Calculated properties

- KNb4O5F [P4/mmm], r2SCAN structure: r2SCAN + Boltzmann transport with a constant relaxation time (remark: this method missed its lab check on Hall coefficients for a constant mean free path; a component's sign depends on the scattering that is assumed; so anisotropic that a polycrystal's value can lie far from the mean) ordinary low-field Hall coefficient R_H for B ∥ a at 295 K (negative for electrons) -8.46 ×10⁻¹⁰ m³/C, 295 K low-field ordinary Hall coefficient (B along c, electrons negative, holes positive) 4.07 ×10⁻¹⁰ m³/C, ordinary Hall coefficient R_0 in the weak-field limit at 295 K, averaged over directions (negative for electron-like carriers) -4.29 ×10⁻¹⁰ m³/C
- amorphous SiO2 with 4.1 Si-CH3 per nm², C atom (in C5H2F6O2; bonded to 2 C and O) of reacted hexafluoroacetylacetone (enol) (turned into C6H5F6O2 (with CH3 from the slab, on Si)), coverage 0.69 per nm²: PBEsol ΔSCF on r2SCAN+rVV10 geometries (remark: not checked against measurements; one small patch, and a learned potential made the glass; other products may be lower) ΔE_B(C 1s) vs. C bonded to O and 2 C in Hhfac(g) (heavy-neighbor distances 1.31, 1.36 and 1.52 Å) -2.30 eV
- gaseous SiH⁺, singlet, cation of: silylidyne radical: ωB97X-D3(BJ) energy of zero-point vibrations 0.135 eV, harmonic wave number ν̃_harm 2177 cm-1
- β-Si3N4(10-10) terminated with 4.5 NH2 and 4.5 NH groups per nm², reaction N-H* + HfCl4 → N-HfCl3* + HCl (first ligand exchange), 1.32 nm² cell: ωB97M-V//r2SCAN+rVV10 (remark: not checked against measurements) adsorption energy before reaction (negative if bound) -2.27 eV, overall reaction energy, from separated reactants to separated products -0.64 eV, E_rxn at the most stable site found (separated products vs. separated reactants) -0.87 eV, pre-desorption reaction energy, from separated reactants to adsorbed products -2.01 eV, energy cost of desorbing the gaseous product from the surface 1.37 eV
- one V adatom on unsupported monolayer 1H-MoS2 with both S sites of one vertical column occupied by O: rev-vdW-DF2 on r2SCAN+rVV10 geometries (remark: not checked against measurements; a trap on the path costs more to leave; assumes that the spin changes freely) ΔE‡ for passage through the sheet, relative to the landing site 2.39 eV
- amorphous InGaZnO4 (cooled at 3 K/ps), O atom (neighbours Ga at 1.86 Å (which has 4 O), In at 2.06 Å (5 O), In at 2.20 Å (5 O)), defect-free, quenched sample 2, rearranged to a lower form, 1 eV broadening, energy scale calibrated to ZnO's measured peak: LAK with a full core hole on r2SCAN geometries (remark: such values missed their lab check; a learned potential made the glass) O K-edge onset energy (σ = 0.25 Mb) 531.74 eV, normalized first moment of the O K-edge XAS spectrum over 528–548 eV 538.41 eV, location of the 1st of 3 maxima in the O K-edge absorption cross-section 533.3 eV, O K-edge NEXAFS peak energy (2nd peak out of 3) 536.6 eV, E_peak (O K-edge absorption, peak 3 of 3) 538.9 eV
- Ta(CH3O)2(ads) → Ta(CH3O)(ads) + CH3O(ads) on ε-TaN(10-11) (N termination): rev-vdW-DF2 (remark: this method puts whole depositions too far uphill) reaction energy at infinite separation of the adsorbed species -0.04 eV
- amorphous HfO2 surface with an OH density of 6.7 nm⁻², reaction O-[C6H11]* + HfCp(NMe2)3 → O-Hf(C5H5)(NMe2)2* + [C6H11]NMe2 (HfCp(NMe2)3 = (cyclopentadienyl)tris(dimethylamido)hafnium) at a full inhibitor layer of 3-hexyne (bound by hexyne + H* → C6H11*; 2.5 per nm²), 1.19 nm² cell: optB88-vdW//r2SCAN+rVV10 (remark: not checked against measurements; one patch of a glass that a learned potential made; the separated products may be too high) energy of the separated products relative to the separated reactants -0.25 eV
- amorphous In-Ga-Zn oxide (In:Ga:Zn = 3:1:2), O atom (bonded to 2 In and 1 Ga at 1.82 to 2.10 Å), defect-free, quenched sample 2: r2SCAN with semicore states (remark: such values missed their lab check; a learned potential made the glass) ¹⁷O quadrupolar coupling constant C_Q 4.66 MHz
- surface reaction NH_ad → H_ad + N_ad on Ru(0001) in the presence of 5.9 coadsorbed NH per nm², 1.02 nm² cell: RPBE//rev-vdW-DF2 reaction barrier measured from the adsorbed reactant 1.32 eV, reverse barrier referenced to the products adsorbed separately 1.42 eV, TS energy shift, covered minus clean surface, gas-referenced 0.62 eV
- single-layer MoS2 with 11.5 adsorbed H atoms per nm², 1.40 nm² cell: r2SCAN+rVV10 (remark: a rebuilt layer, which a real surface needn't reach) Q_Bader (mean, before modification) of surface S that ends up bonded to 1 added H -0.66 e, post-modification mean Bader charge of surface S bound to 1 added H -0.32 e, starting mean length of the surviving S–Mo back bonds at surface S to which 1 added H will be bonded 2.403 angstrom, mean bond distance from surface S carrying 1 added H to its back-bonded Mo neighbours, intact bonds, after modification 2.553 angstrom
- cleavage of the Si(SiH3)3–SiH3 bond in gas-phase Si5H12: PBE0-D3(BJ)//ωB97X-D3(BJ) (remark: not checked against measurements) bond cleavage energy at 0 K 3.06 eV
- amorphous SiO2 between TiN(001) electrodes with 1.7 more O per nm², N atom (bonded to 5 Ti at 2.10 to 2.20 Å; in the electrode's outer plane) in a stack: r2SCAN ΔSCF (remark: atoms' shifts narrowly missed their lab check; one small model of the interface) N 1s core-electron binding energy (CEBE) from the Fermi level, with one-line calibration to experiment 396.60 eV, N 1s core-level shift relative to the mean binding energy inside the electrode -0.62 eV
- Σ3 [1-10]((331)/(5 5 11)) asymmetric tilt GB of fcc Ir: r²SCAN (remark: not checked against measurements) W_sep (work of separation) 5.19 J/m^2
- La4Al5Br2 [Cmmm], r2SCAN structure, axes c < a < b: HSE06 + Boltzmann transport with a constant mean free path (remark: not checked against measurements) relative resistivity change in a transverse magnetic field (orbital effect, averaged over three axes, B times mean free path of 100 T nm) 3.5 %, relative resistivity change in a transverse magnetic field (orbital effect, averaged over three axes, B times mean free path of 1000 T nm) 80 %, orbital magnetoresistance with field parallel to current (average of three axes, B times mean free path = 100 T nm) 1.7 %, orbital magnetoresistance with field parallel to current (average of three axes, B times mean free path = 1000 T nm) 27 %
- tetragonal Zr2Cu: r2SCAN + Boltzmann transport with electron-phonon scattering (remark: this method missed its lab check on Hall coefficients for a constant mean free path; the lattice has imaginary phonons at 295 K in one or more functionals) ordinary low-field Hall coefficient R_H for B ∥ a at 295 K (negative for electrons) 3.50 ×10⁻¹⁰ m³/C, 295 K low-field ordinary Hall coefficient (B along c, electrons negative, holes positive) -0.125 ×10⁻¹⁰ m³/C, ordinary Hall coefficient R_0 in the weak-field limit at 295 K, averaged over directions (negative for electron-like carriers) 2.29 ×10⁻¹⁰ m³/C, 295 K Hall mobility calculated from directional means (phonon scattering only) 7.0 cm²/(V s)
- amorphous In-Ga-Zn oxide (In:Ga:Zn = 2:1:1), Ga atom (with a share of the trapped electrons; neighbours O at 1.91, 1.94 and 2.02 Å; nearest metal Zn at 2.48 Å; 1.62 Å from the defect) at an O vacancy (charge 0; the missing O was bonded to 1 Ga and 2 Zn; nearest metals Ga at 1.6 Å, Zn at 1.6 Å, Zn at 2.8 Å, Zn at 3.0 Å and Zn at 3.3 Å): HSE06 ΔSCF on r2SCAN geometries (remark: not checked against measurements; a learned potential made the glass) Ga 2p core-level binding energy shift relative to the Ga average in the defect-free film -0.35 eV
- monoclinic (P21/c) HfO2 with uncompensated vacancies on 3.12% of the O sites, stress-free, Hf32O62 cell: HSE (remark: not checked against measurements) calculated electronic band gap (counting any defect levels) 2.0 eV
- aqueous cleavage of the Hf-O bond of Hf(OH)3-OTi(OH)3 (a cluster model of doped or mixed HfO2) by water, 3 further explicit waters, in pure water, hydrolysis: PBE0-D3(BJ)/SMD//B3LYP-D4 (remark: this method missed its lab check; includes the metal's uptake of water; the metal may hold too few waters; forms with a further bridge, which can be much lower, were left out) Gibbs free energy of the reactant complex relative to the separated reactants at 25 °C -48.5 kJ/mol, transition-state Gibbs energy with respect to the separated reactants (Hf–O scission, 25 °C) 18.5 kJ/mol, ΔG(separated reactants → product complex) at 25 °C -12.7 kJ/mol
- amorphous multicomponent oxide with In, Ga and Zn cations in a mole ratio of 5:1:3, In atom (bonded to 6 O at 2.07 to 2.31 Å), defect-free, quenched sample 3: HSE06 on r2SCAN geometries (remark: such values missed their lab check, which had only other elements; a learned potential made the glass) QCC C_Q for In-115 270 MHz
- gaseous La(nacnac)3, nacnac: N,N'-dimethyl-2,4-pentanediiminato: PBE0-D3(BJ) electric dipole moment 0.08 D, orbital energy of the HOMO -4.95 eV, calculated HOMO–LUMO gap 4.31 eV, zero-point vibrational correction 1515.3 kJ/mol, S°_298 910 J/(mol K), harmonic frequency of the strongest IR band 1623 cm-1
- clean NiSi(010) surface (indexed in Pnma with b as the shortest axis), surface Si atom (bonded to 4 Ni, and to C of the adsorbate; level with the adsorbate-free surface's top heavy atom) beside reacted CF3 (split into CF2 (on Si) and F (on Si)), coverage 0.89 per nm²: r2SCAN ΔSCF on r2SCAN+rVV10 geometries (remark: its lab check passed, but had no case like this; the thin slab distorts; the surface is metastable, as it has a lower form; other products may be lower) Si 2p3/2 core-level binding energy (CLBE, Fermi-level reference, aligned to one measured peak) 99.10 eV, ΔBE(Si 2p3/2) vs. the substrate peak -0.47 eV, initial-state component of the Si 2p3/2 binding energy shift with respect to the substrate line -0.40 eV, Si 2p3/2 final-state shift vs. the substrate line -0.07 eV
- AB-type thermal ALD process (A = NiCp2, B = Si3H8) for NiSi2 on the Si-terminated NiSi2(111) surface, doses: 10 Pa for 2 s then 100 Pa for 10 s, with 5 s purges: a mean-field microkinetic model on rev-vdW-DF2 (worse than guessing on published processes) (remark: this model missed its lab check; growth from the precursor alone may be false; the model has no sink for the precursor's carbon, so any that stays limits growth; rests on which adsorbates are assumed to crowd each other; the precursor may go on decomposing, so the real window may end far lower; the film may be impure; the window has gaps; a dose's limit may be the assumed depth at some temperatures) ALD window start temperature (temperature scan 50 to 400 °C) 125 °C
- amorphous In-Zn oxide (In:Zn = 1:3), In atom (neighbours O at 2.14, 2.18, 2.19, 2.21, 2.24 and 2.62 Å; nearest metal Zn at 3.14 Å), defect-free, quenched sample 2: LAK ΔSCF on r2SCAN geometries (remark: not checked against measurements; a learned potential made the glass) In 3d core-level binding energy shift relative to the In average in the defect-free film 0.14 eV